When the SnSiO4 (010) surface (P2_1/c) (film thickness 4.6 Å) is calculated with HSE06@PBE, the ionization potential is 9.32 eV.
When a 2D slab of SnGeSe2 (Pmc2_1) (2-layer slab) is calculated with PBE0@PBE (remark: doubtful), the ionization potential is 5.38 eV.
When the (010) face of CdV2O6 (cadmium vanadium oxide) (C2/m) (film thickness 7.2 Å) is calculated with PBE+D2, the ionization potential is 7.42 eV.
When the (100) face of CdHgS2 (cadmium mercury sulfide) (Pca2_1) (film thickness 3.6 Å) is calculated with r²SCAN, the ionization potential is 5.74 eV.